Formula & Space group & Theory & Result \\
\hline
LaAu2In3 & C2/m & r2SCAN & imaginary dielectric function ε2 (interband only) at 3 eV 12; imaginary dielectric function ε2 (interband only) at 5 eV 5.3 \\
triclinic C12H18N4O6U & P-1 & r²SCAN+rVV10 shifted to the HSE06 gap & energy at which direct absorption first reaches 1 per micrometre 3.53 eV; theoretical E_onset − Eg 0.13 eV; energy at which direct absorption first reaches 10 per micrometre 4.91 eV; coefficient of direct absorption for 589 nm light 0.00 per μm; maximum theoretical PV efficiency for a 0.5-micrometer-thick absorber (direct absorption only) 0.8 % \\
trigonal ZnCoSnF6 & P312 & r²SCAN+U & elastic shear modulus 22.6 GPa; elastic modulus (E) 61.7 GPa; Poisson ratio 0.37; ρ 4.68 g/cm³; inverse volume compressibility 73.9 GPa; universal anisotropy index A^U 1.2 \\
monoclinic In3Se4 & C2/m & r²SCAN+rVV10 & volume-specific absorption cross-section σ_abs/V of a small sphere in H₂O (400–700 nm) 8.7 μm²/μm³; volume-specific absorption cross-section σ_abs/V of a small sphere in H₂O (700–1350 nm) 6.2 μm²/μm³ \\
orthorhombic KSrPO4 & Pnma & r2SCAN & stiffness matrix element C44 15.8 GPa; stiffness matrix element C55 36.9 GPa; stiffness matrix element C66 39.6 GPa \\
Ti5C4O & C2/m & r2SCAN & Re(ε) at 633 nm 7.3; absorptive part ε2 of the complex permittivity for 633 nm light 9.7 \\
orthorhombic CsLiTiF6 & Pbcn & r2SCAN & abs(CQ) for Ti 6.96 MHz; position of the highest-frequency peak in the titanium NQR spectrum 1.39 MHz \\
orthorhombic Y5RhIn2 & Pbam & r2SCAN & electron occupation of the 4d subshell per yttrium atom 1.9; mean energy of the filled yttrium 4d states measured from the Fermi level -1.60 eV; electron occupation of the 4d subshell per rhodium atom 8.4; mean energy of the filled rhodium 4d states measured from the Fermi level -2.69 eV; electron occupation of the 5s subshell per indium atom 1.2; mean energy of the filled indium 5s states measured from the Fermi level -5.65 eV \\
CsAgAmTe3 & Cmcm & r²SCAN+rVV10 & first-neighbor distance r(Ag–Te) 2.76 Å; first-neighbor distance r(Am–Te) 3.07 Å; first-neighbor distance r(Cs–Te) 3.79 Å \\
tetragonal IrPt3 & P4/nmm & r2SCAN & CIELAB lightness L* 90; a* (CIELAB colour) 1; CIELAB b* 3; C*ab 3 \\
MnIr5 & Cm & r2SCAN & magnetic moment per atom 0.00 μB per atom \\
monoclinic Rb2Mg2O3 & P21/c & r²SCAN shifted to the HSE06 gap & energy at which direct absorption first reaches 1 per micrometre 4.79 eV; theoretical E_onset − Eg 0.27 eV; energy at which direct absorption first reaches 10 per micrometre 5.82 eV; coefficient of direct absorption for 589 nm light 0.00 per μm; maximum theoretical PV efficiency for a 0.5-micrometer-thick absorber (direct absorption only) 0.0 % \\
monoclinic Au6Al2Sn & C2/m & r2SCAN & imaginary dielectric function ε2 (interband only) at 0.5 eV 91; imaginary dielectric function ε2 (interband only) at 0.75 eV 70; imaginary dielectric function ε2 (interband only) at 1 eV 43; imaginary dielectric function ε2 (interband only) at 1.25 eV 33; imaginary dielectric function ε2 (interband only) at 1.5 eV 27; imaginary dielectric function ε2 (interband only) at 2 eV 16 \\
NaAg5F8 & C2 & r2SCAN & average Bader charge of Na 0.91 e; average Bader charge of Ag 0.97 e; average Bader charge of F -0.72 e \\
triclinic NpHCl6 & P-1 & r²SCAN+rVV10 & first-neighbor distance r(H–Cl) 1.56 Å; first-neighbor distance r(Np–Cl) 2.46 Å \\
cubic Ce3Tl & Pm-3m & r2SCAN & theoretical electronic band gap 0.00 eV \\